DFT results

[PBEsol] B20 RhSn, (0 0 1) slab, 7.7-Å-thick slab: γ_surf = 1.21 J/m^2
[MACE-MPA-0 (machine-learned potential)] Y2ScInN4 in I-4m2, (100) surface, 4.8 Å film: γ_surf = 0.80 J/m^2
[LDA] Sc3AlN4 in R-3m, (11-20) surface, 4.7 Å film (remark: doubtful: it includes the strain energy of another functional's geometry): γ_surf = 3.46 J/m^2
[PBE] NiAgAl2 in R-3m, (11-20) surface, 5.6 Å film (remark: doubtful: it includes the strain energy of another functional's geometry): γ_surf = 1.17 J/m^2
[r²SCAN] Au₂PbP₂ in No. 63, (1 1 0) slab, 12.7-Å-thick slab: γ_surf = 0.44 J/m^2
[PBE] BaCu2Ga in R-3m, (11-20) surface, 6.5 Å film: γ_surf = 0.74 J/m^2
[PBEsol] monoclinic In₂Ge₂O₇, (1 1 0) slab, 10.6-Å-thick slab (remark: doubtful: it includes the strain energy of another functional's geometry): γ_surf = 1.02 J/m^2
[MACE-MPA-0 (machine-learned potential)] PdNiGeSi in Pmn21, (100) surface, 7.0 Å film: γ_surf = 1.31 J/m^2
[PBEsol] L10 NiFe, (1 1 0) slab, 5.2-Å-thick slab: γ_surf = 2.79 J/m^2
[MACE-MPA-0 (machine-learned potential)] ordered GaP₀.₈As₀.₂ in No. 44, (1 0 0) slab, 7.9-Å-thick slab: γ_surf = 0.68 J/m^2
[PBE] ordered InP₀.₅As₀.₅ in No. 166, (11-20) slab, 5.9-Å-thick slab (remark: doubtful: it includes the strain energy of another functional's geometry): γ_surf = 0.62 J/m^2
[MEAM (force field)] Pd in No. 225, (0 0 1) slab, 5.8-Å-thick slab: γ_surf = 1.74 J/m^2 [lab value: Pd (fcc, Fm-3m): mean surface energy = 2.1 J/m²]
[LDA] GaAlO3 in R3c, (11-20) surface, 9.8 Å film (remark: doubtful: it includes the strain energy of another functional's geometry): γ_surf = 2.21 J/m^2
[PBEsol] zinc-blende InP, (1 1 0) slab, 16.9-Å-thick slab (remark: doubtful: it includes the strain energy of another functional's geometry): γ_surf = 0.68 J/m^2 [lab value: surface energy = 0.86 J/m² (single crystal, (110) face, indentation bend fracture)]
[PBE] ilmenite ZnSnO₃, (10-11) slab, 8.8-Å-thick slab: γ_surf = 1.45 J/m^2
[PBE] wurtzite GaSb in No. 186, (11-20) slab, 6.6-Å-thick slab: γ_surf = 0.41 J/m^2